Q: What does r2SCAN molecular dynamics give for the recoil ejection of Mo from the surface of (110)-oriented molybdenum with 4.8 × 10¹⁴ hydrogen atoms/cm² added to its bare surface (kick along the outward normal to the Mo atom, which has 10 Mo-Mo and 2 Mo-H bonds to the surface and lies 1.10 Å below the highest atom, 0.84 nm² cell at 0 K) (remark: not checked against measurements)?
A: The estimated outward kinetic energy of the ejected Mo atom after a recoil of 8.122 eV is 0.30 eV and the estimated outward kinetic energy of the ejected Mo atom after a recoil of 10.78 eV is 3.04 eV.